First-principles data

- Ag2K4O (I4/mmm, no. 139): r²SCAN energy of formation -0.41 eV/atom
- carbon tetrachloride phase III: r2SCAN+D4 energy of formation -0.29 eV/atom